Calculated properties

r2SCAN predicts that monoclinic V13O16 [Cm, no. 8] (remark: the magnetic order is undecided) has a largest atom-resolved magnetic moment of 1.93 μB, a μ0M of 0.20 T and a ferromagnetic stabilization energy relative to the lowest competing magnetic order of -299.9 meV per magnetic atom.
r2SCAN gives Nb7VC8 [Fm-3m] a volume of 11.0 Å3/atom.
PBEsol gives hexagonal Zr2Mo2SiC3 [P63/mmc, no. 194] a computed E_gap of 0.00 eV.
r2SCAN+rVV10 predicts that trigonal InSnAsSe [P3m1, no. 156] has an E_form of -0.33 eV per atom.